SrPtAs₂O₈ (#12) was studied in r2SCAN+D3(BJ)-ATM (remark: doubtful: it includes the strain energy of another functional's geometry), where its heat of formation equals -1.58 eV per atom.